r2SCAN on HSE06 geometries run on sinoite (disilicon dinitride oxide), H–Al defect pair (Hᵢ–Al_{Si}), charge -1, spin 1/2, about C1 symmetry, nucleus: Si with 1 O at 1.64 Å and 3 N at 1.68 to 1.74 Å, 3.1 Å from the atom with the most spin (remark: this charge is never the stable one; the isotropic part lacks core polarization) finished: Fermi-contact hyperfine coupling a for silicon-29 = 1.77 MHz, axial spin-dipolar term b of the ²⁹Si A-tensor (A∥ = a_iso + 2b) = -0.57 MHz
PBEsol on HSE06 geometries run on InGaZnO₄ (space group P2/m), Ga-site Tc, Ga and Zn ordered in rows, charge +2, spin 1, about Cs symmetry, nucleus: Ga with 4 O at 1.85 to 1.90 Å, 3.26 Å from the atom with the most spin (remark: the isotropic part lacks core polarization) finished: Fermi contact term for ⁶⁹Ga = 44.2 MHz, ⁶⁹Ga anisotropic hyperfine parameter b (A∥ = a + 2b) = 1.61 MHz
binary-encounter-Bethe (BEB) theory on Hartree-Fock orbitals with an ωB97M-V threshold run on gaseous WPhCl5, name: pentachloro(phenyl)tungsten (remark: not checked against measurements; Hartree-Fock's electronic state may differ from DFT's) finished: total electron-impact ionization cross section at 10 eV = 0.321 Å², total electron-impact ionization cross section at 12 eV = 1.08 Å², total electron-impact ionization cross section at 15 eV = 3.92 Å², total electron-impact ionization cross section at 20 eV = 10.8 Å², total electron-impact ionization cross section at 30 eV = 20.7 Å², total electron-impact ionization cross section at 50 eV = 29.1 Å²
DFT-r2SCAN run on TiSi2 (space group Fddd), free-standing 1.32 nm diameter [010] nanowire, with a the shortest axis and c the longest, 81 atoms per repeat, as Ti27Si54 (remark: partly reconstructed from the ideal cut) finished: N(E_F) = 0.424 states/(eV atom)
r2SCAN+rVV10 run on unsupported (111) nanosheet comprising 5 cationic layers of orthorhombic Pca21-HfO₂, polar direction [001], 1×2 periodicity, adsorbed F⁻ (positive face) and F substituting for lattice O (negative face), each at 1 per 90 Å² cell (remark: not checked against measurements) finished: parent-crystal ΔE vs. bulk monoclinic (P21/c) = 44.8 meV per cation, E_vac(P+ face) − E_vac(P− face) = -0.71 eV, ionisation potential shift relative to the clean slab (measured from the bulk valence band maximum, averaged over the two faces) = 0.17 eV
ωB97M-V//r2SCAN+rVV10 run on atomic Cl adsorbed on bare α-Al2O3(1-102), coverage 0.82 per nm² (remark: not checked against measurements) finished: energy of adsorption, negative when adsorption is favorable = -1.05 eV, adsorption energy relative to ½ Cl₂ = 0.20 eV
RPBE ΔSCF on r2SCAN+rVV10 geometries run on clean (010)-oriented NiSi surface (Pnma convention, b shorter than a and c), C atom (bonded to 2 C and O, and to Ni of the surface) of intact adsorbed acetylacetone (enol), surface coverage 0.89 nm⁻² (remark: not checked against measurements; the thin slab distorts; the surface is metastable, as it has a lower form) finished: core-level C 1s binding-energy shift (relative to C bonded to O and 2 C in gaseous Hacac, 1.31, 1.38 and 1.49 Å from its heavy neighbours, after adding the adsorbate-free surface's work function) = -2.00 eV
DFT-PBEsol run on TiO₂ (anatase, 16 f.u.) with Ti partially replaced by 1 Ca and 2 Ta, stress-free P1 structure, lowest-energy arrangement identified, parent anatase axes, a ≤ b (remark: not checked against measurements; the cell is polar, so this may be a frozen ferroelectric's response; includes local shifts around the defects) finished: polarization estimated from nominal ionic charges = 2.7 μC/cm²
HSE06+rVV10 on r2SCAN+rVV10 geometries run on Mg single atom + 2 V_Se2 (adjacent columns) in free-standing 1H-MoSe₂ monolayer (remark: not checked against measurements; assumes that the spin changes freely; leaving the opening costs more) finished: trans-sheet penetration energy barrier measured from the as-landed position = 0.32 eV, penetration barrier through the sheet from the most stable site = 0.32 eV
r2SCAN+rVV10 run on clean (0001) surface of ruthenium, MoO2Cl2 adsorbed on a full inhibitor layer of aniline (bound by aniline → C6H6N* + ½ H2; 1.9 per nm²), less one molecule per cell,, in-plane cell area 1.57 nm² finished: shortest adsorbate–surface Cl–Ru distance (Cl of the adsorbate, Ru of the surface) = 2.41 Å, shortest adsorbate–surface O–Ru distance (O of the adsorbate, Ru of the surface) = 2.04 Å, shortest adsorbate–surface Mo–Ru distance (Mo of the adsorbate, Ru of the surface) = 2.48 Å, height of the precursor Mo atom above the topmost heavy atom of the undisturbed layer = 0.0 Å, net QTAIM (Bader) charge of the adsorbed species = -1.00 e
DFT-PBEsol run on ditungsten nitride (space group I4₁/amd), randomly located tungsten vacancy defects (V_W), concentration 5% on the tungsten sublattice, 3.1 per 100 sites overall finished: d_min(N–N) = 2.65 Å, closest N···W contact = 1.96 Å, d_min(W–W) = 2.60 Å
RPBE run on Ag at the Σ5 (001) twist grain boundary in fcc Cu, area per solute atom of 0.64 nm² (remark: only its sign in r2SCAN was checked against measurements) finished: free-surface minus interface segregation energy per solute atom (Rice-Wang, negative = embrittling), with the most stable site on either fracture surface = -0.21 eV
DFT-r2SCAN run on alpha-quartz silica (space group P3₂21), Al at the Si position (AlSi) finished: Bader charge of the Al atom in charge state -1 = 2.60 e
optB88-vdW on rev-vdW-DF2 geometries run on pristine (0001) facet of Co, ordered monolayer of the alcohol C8H18O (R-OH → RO* + ½ H2, R = octyl) (remark: this kind of calculation missed its lab check) finished: molecular areal density of lowest energy per molecule (candidates 3.81, 4.76 and 5.44) = 3.81 molecules/nm²
LC-ωPBE-D3(BJ)/SMD//B3LYP-D4 with no outer waters run on the aqueous conversion of [TiO(C2H5NO2)(H2O)4]²⁺ (distorted octahedral, singlet, ligand bound by 1 carboxyl O, protonated at amine N) to [Ti(C2H5NO2)(OH)2(H2O)3]²⁺ (octahedral, singlet, ligand bound by 1 carboxyl O, protonated at amine N), balanced by liquid water; ligand, in any protonation state: glycinate (remark: not checked against measurements) finished: ΔG°(25 °C) = -0.9 kJ/mol
rev-vdW-DF2 run on hexafluoroacetylacetone (enol) adsorbed on Mo(110), with half a layer of O in threefold hollows (2×1), coverage 0.89 per nm², intact (remark: at best metastable, as a reacted form is lower in r2SCAN+rVV10) finished: shortest O-Mo bond length between adsorbate and surface = 2.13 Å
ωB97M-V//ωB97X-D3(BJ) run on gas-phase dissociative ionization e⁻ + Si(OH)(OtBu)2 → Si(OtBu)2 + OH⁺ + 2 e⁻ (remark: not checked against measurements) finished: E_th (thermochemical, 0 K) = 16.25 eV
rev-vdW-DF2 run on the reaction CHCHCHCC* → CHCHCC* + CH* on Al-terminated Al3Ta(110) (remark: this method missed its lab check) finished: barrier height from the adsorbed reactant to the transition state = 1.68 eV
DFT-r2SCAN run on amorphous InGaZnO_x (In/Ga/Zn molar ratio 1/3/6), Zn atom (bonded to 4 O at 1.93 to 2.22 Å), quenched sample no. 4, free of defects (remark: such values missed their lab check; a learned potential made the glass) finished: ⁶⁷Zn C_Q = 36.7 MHz, EFG asymmetry parameter η = 0.52
DFT-PBEsol run on silicon (space group Fd3̄m), tensile axis ∥ [110], all other σ_ij = 0 finished: true stress σ at a tensile strain of 1% = 1.54 GPa, true stress σ at a tensile strain of 2.5% = 3.74 GPa, true stress σ at a tensile strain of 5% = 7.07 GPa, true stress σ at a tensile strain of 7.5% = 9.88 GPa, true stress σ at a tensile strain of 10% = 12.2 GPa, true stress σ at a tensile strain of 12.5% = 14.1 GPa
rev-vdW-DF2//r2SCAN+rVV10 run on hydroxylated m-ZrO₂(1̄11), bridging OH coverage 4.5 nm⁻², reaction O-[C4H12NSi]* + Zr(NMe2)4 → O-Zr(NMe2)3* + [C4H12NSi]NMe2* (Zr(NMe2)4 = tetrakis(dimethylamido)zirconium) at a full inhibitor layer of bis(dimethylamino)dimethylsilane (bound by SiMe2(NMe2)2 + H* → SiC4H12N* + C2H7N; 2.3 per nm²), less one molecule per cell,, in-plane cell area 1.33 nm² (remark: not checked against measurements; other bonds change too) finished: ΔE_r for forming the adsorbed products from the non-interacting reactants = 0.66 eV
PBE0-D3(BJ)//ωB97X-D3(BJ) run on the gas-phase dissociative electron attachment e⁻ + 1,3-C4H6 → CH2CHCCH2 + H⁻, parent molecule: 1,3-butadiene (remark: not checked against measurements) finished: E_th (thermochemical, 0 K) = 3.45 eV
transition-state theory with Eckart tunneling on ωB97M-V//ωB97X-D3(BJ) run on the gas-phase abstraction MoO2Br2 + H → MoO2Br + HBr (remark: not checked against measurements; a far lower saddle may exist; another path may be far faster) finished: log₁₀ of the second-order rate constant (cm³ molecule⁻¹ s⁻¹) in the infinite-pressure limit at 100 °C = -15.3, log₁₀ of the second-order rate constant (cm³ molecule⁻¹ s⁻¹) in the infinite-pressure limit at 200 °C = -14.3, log₁₀ of the second-order rate constant (cm³ molecule⁻¹ s⁻¹) in the infinite-pressure limit at 300 °C = -13.6, log₁₀ of the second-order rate constant (cm³ molecule⁻¹ s⁻¹) in the infinite-pressure limit at 400 °C = -13.2
rev-vdW-DF2//r2SCAN+rVV10 run on Si₀.₅Ge₀.₅(100)-2×1 surface with one hydrogen atom bonded to each end of every dimer, reaction Ge-H* + HfCl4 → Ge-HfCl3* + HCl, in-plane cell area 1.22 nm² (remark: r2SCAN+rVV10 missed its lab check on barriers; one random arrangement of the alloy) finished: activation barrier relative to the adsorbed state = 1.37 eV, E_TS − E(separated reactants) = 0.93 eV
ωB97M-V//r2SCAN+rVV10 run on SiCl4 adsorbed on fluorinated bixbyite In2O3(111), with 3.4 bridging F per nm², coverage 0.56 per nm², reacted: split into SiCl3 (on In and O) and Cl (on In), 1 Si-Cl bond opened (remark: not checked against measurements; other products may be lower) finished: adsorption energy of the reacted state relative to the gas-phase molecule (negative if exothermic) = -2.00 eV
HSE06 (partly with r2SCAN force constants) + T-matrix and Boltzmann transport run on zinc-blende gallium phosphide, Mg at the Ga position (MgGa), defects of charge -1, ignoring scattering from mobile carriers (remark: the same calculation in r2SCAN missed its lab check on dopants that give free carriers; the defect's scattering is probably a little low) finished: 300 K lattice thermal conductivity at a defect density of 1E17 cm-3 = 114 W m-1 K-1, phononic thermal conductivity at 300 K with 1 × 10¹⁸ defects per cubic centimeter = 113 W m-1 K-1, k_L (300 K, defect conc. 1e19 cm⁻³) = 103 W m-1 K-1, 300 K lattice thermal conductivity at a defect density of 1E20 cm-3 = 62.8 W m-1 K-1, phonon thermal conductivity at 300 K and a defect density of 1 × 10²¹ cm⁻³ = 24.6 W m-1 K-1
PBE0-D3(BJ)//ωB97X-D3(BJ) run on the gas-phase dissociative electron attachment e⁻ + HfCpF2 → HfCpF + F⁻ (remark: not checked against measurements) finished: E_th (thermochemical, 0 K) = 3.46 eV
r2SCAN+rVV10 run on one cobalt atom on free-standing monolayer 1H-WS₂ with a vacancy of one tungsten and all its six sulfur neighbours (remark: not checked against measurements; the empty opening is metastable; the atom falls into the opening, which then holds it; leaving the opening costs more) finished: trans-sheet penetration energy barrier measured from the as-landed position = 0.00 eV
r2SCAN+rVV10 run on Sb-doped tetragonal (P42/nmc) ZrO₂ with Sb on 12.5% of cation sites and compensating vacancies on 3.12% of O sites, stress-free, Zr₂₈Sb₄O₆₂ SQS supercell, one configuration (remark: the tetragonal cell is distorted, and is tetragonal only on average) finished: effective coordination number of Sb = 4.0, mean interatomic distance from Sb to its bonded neighbors = 2.099 Å, effective coordination number of Zr = 6.5, mean interatomic distance from Zr to its bonded neighbors = 2.144 Å, effective coordination number of O = 3.2, mean interatomic distance from O to its bonded neighbors = 2.142 Å
DD-r2SCAN run on germanium-I, Sb–vacancy pair (E center) (VGe–SbGe), total magnetic moment 1 μB for q = 0 and 2 μB for q = -1 (remark: the spin is unsure; depends on the cell's size; such values missed their lab check) finished: Franck–Condon relaxation energy in charge state 0 after a vertical transition from charge state -1 = 0.01 eV, electron–phonon coupling strength (Huang–Rhys factor) in charge state 0, from the geometry of charge state -1 = 1.8, ħω_eff, charge state q = 0, along the 0/-1 configuration coordinate = 7 meV, Franck–Condon relaxation energy in charge state -1 after a vertical transition from charge state 0 = 0.04 eV, electron–phonon coupling strength (Huang–Rhys factor) in charge state -1, from the geometry of charge state 0 = 5.4, ħω_eff, charge state q = -1, along the 0/-1 configuration coordinate = 8 meV
dielectric-dependent r2SCAN hybrid on r2SCAN geometries run on boron arsenide (space group F4̄3m), 30° Shockley partial dislocation, Burgers vector 1/6⟨112⟩, line along ⟨110⟩, glide plane (111), core structure: glide set, with its core atoms paired along the line, dipole array with cores 16 Å apart (remark: not checked against measurements) finished: average line energy of the As- and B-terminated dislocation cores, sum of core, elastic strain and fault terms = 0.705 eV/Å
r2SCAN+rVV10//rev-vdW-DF2 run on the reaction SiClI* → SiI* + Cl* on Co/Si-terminated CoSi(100) (remark: not checked against measurements; the slab's lower magnetic state isn't used) finished: reaction energy relative to isolated adsorbed species, without coadsorbate interactions = -0.06 eV